Simulation summary

Within r2SCAN meta-GGA, Nb<sub>3</sub>CaO<sub>8</sub> [Cm, monoclinic] is found to have a field gradient Vzz (Ca) of -1.27 ×10²¹ V/m², a field gradient's asymmetry (Ca) of 0.72, a quadrupole coupling size (Ca) of 1.25 MHz and a highest NQR line (Ca) of 0.253 MHz.
C9H10ClNO2 [P-1] was studied in r2SCAN + SOC, where its valence spin splitting equals 0.00 meV, its valence spin splitting coefficient α equals 0.00 eV Å, its conduction spin splitting equals 0.00 meV and its conduction spin splitting coefficient α equals 0.00 eV Å.
ZnAg<sub>2</sub> [C2/m, monoclinic] was studied in r2SCAN meta-GGA, where its interband ε2 (0.5 eV) equals 94, its interband ε2 (0.75 eV) equals 42, its interband ε2 (1 eV) equals 20, its interband ε2 (1.25 eV) equals 16, its interband ε2 (1.5 eV) equals 9.9 and its interband ε2 (2 eV) equals 4.6.
Sr2Pd12Sb7 [P-3] was studied in r2SCAN meta-GGA, where its formation energy equals -0.6 eV/atom.
L12 SnPd<sub>3</sub> [Pm-3m, cubic] was studied in r2SCAN meta-GGA (remark: metallic, and in good metals electrons carry most of the heat), where its bulk over shear modulus equals 2.71, its longitudinal sound speed equals 4.69 km/s, its transverse sound speed equals 2.33 km/s, its mean sound speed equals 2.62 km/s, its Debye temperature equals 309 K and its minimum lattice thermal conductivity equals 0.82 W/(m K).
Within r2SCAN meta-GGA, Ca2Au4InGe3 [P-4m2] is found to have a quadrupole coupling size (In) of 144 MHz and a highest NQR line (In) of 23.9 MHz.
KPbCoCl5 [C2/c] was studied in r2SCAN+U+rVV10, where its energy above hull equals 69 meV/atom, its density equals 3.34 g/cm³ and its formation energy with spin-orbit coupling equals -1.386 eV/atom.
Within r2SCAN+rVV10, Ta<sub>4</sub>RuCo<sub>2</sub>Se<sub>12</sub> [C2/m, monoclinic] is found to have a volume of 21 Å³/atom.
Within r2SCAN meta-GGA, Ir<sub>2</sub>BiO<sub>6</sub> [P-31m, trigonal] is found to have an electrons per atom (filled shells, O 2p) of 4.9 and a band centre from the valence band top (filled shells, O 2p) of -4.63 eV.
Within r2SCAN meta-GGA, CoZr<sub>4</sub>Ge [P4/mcc, tetragonal] is found to have a states at the Fermi level of 0.92 per eV per atom.
Within r2SCAN+rVV10, C<sub>12</sub>H<sub>20</sub>OS<sub>4</sub> [P-1, triclinic] is found to have a mean Bader charge (C) of -0.04 e, a mean Bader charge (H) of 0.03 e, a mean Bader charge (O) of -1.32 e and a mean Bader charge (S) of 0.33 e.
Within HSE06 hybrid DFT, MoNb<sub>3</sub>Sr<sub>4</sub>O<sub>12</sub> [Im-3m, cubic] is found to have a calculated gap of one spin of 2.09 eV.
Within r2SCAN meta-GGA, GaInYLa [F-43m, cubic] is found to have a unscreened plasma energy of free electrons of 3.88 eV, a lowest plasmon of 10.87 eV, an interband onset of 0.30 eV, a plasmonic quality −ε1/ε2 at 633 nm of 0.25, a sunlight absorbed by an opaque piece of 38 % and a daylight through a 10 nm film of 19 %.
CaTiO<sub>5</sub>P [C2/c, monoclinic] was studied in r2SCAN+U, where its elastic constant (C46) equals 27.6 GPa.
TlNO3-III [Pnma] was studied in r2SCAN meta-GGA, where its mean Bader charge (Tl) equals 0.88 e, its mean Bader charge (N) equals 0.89 e and its mean Bader charge (O) equals -0.59 e.
Within r2SCAN meta-GGA, Cu<sub>2</sub>Nb<sub>3</sub>N [P4<sub>1</sub>32, cubic] is found to have an electrons per atom (filled shells, Nb 4d) of 4.1, a band centre from the Fermi level (filled shells, Nb 4d) of -2.38 eV, an electrons per atom (filled shells, Cu 3d) of 9.6, a band centre from the Fermi level (filled shells, Cu 3d) of -3.13 eV, an electrons per atom (filled shells, N 2p) of 4.0 and a band centre from the Fermi level (filled shells, N 2p) of -5.58 eV.